Computed values

| compound | symmetry | case | functional | remark | result |
|---|---|---|---|---|---|
| monoclinic Ag2CO3 | - | (010) plane strained biaxially by +0.75% | PET-OMat-S+D3(BJ) (machine-learned potential) | without LO-TO splitting | maximum zone-center phonon frequency (no LO-TO splitting) 1481 cm^-1 |
| BaCu2SiS3Se | P1, no. 1 | - | SCAN0 | - | calculated E_gap 3.43 eV |
| ZrIr2Li | P4/mmm, no. 123 | - | DFT (r2SCAN) | - | formation energy per atom -0.60 eV atom⁻¹ |
| SrSnTe2 | Cm, no. 8 | - | DFT-LDA | - | reciprocal of the direction-averaged inverse hole effective mass 0.220 m₀ |
| Cd2Zn3S4Se | Imm2, no. 44 | - | PET-OMat-S (machine-learned potential) | - | volume per atom 23.1 Å³ per atom |
| Zn2Si | Fm-3m | - | LDA+SOC | - | N(E) within ~0.2 eV of EF 0.226 states/eV per atom; average electron speed at the Fermi level 10.24 10⁵ m/s |
| CuAl2AsS2 | I-4m2, no. 119 | lattice parameters set to CuGa2AsS2 values | hybrid DFT (HSE06) | - | calculated E_gap 2.00 eV |
| Mg3Ta2NbN6 | C2/m, no. 12 | - | WC | - | calculated E_gap 0.00 eV |